Computed values

Q: What does HSE06 give for tetragonal ScTa2Ga4 (space group I4/mmm)?
A: The density of states within about 0.2 eV of the Fermi energy is 0.286 states/eV per atom, the Voigt–Reuss–Hill shear modulus is 83.00 GPa, the Young's modulus (Voigt–Reuss–Hill average) is 207.2 GPa, the single-crystal elastic constant C11 is 215.7 GPa, the single-crystal elastic constant C12 is 116.6 GPa and the single-crystal elastic constant C13 is 69.21 GPa.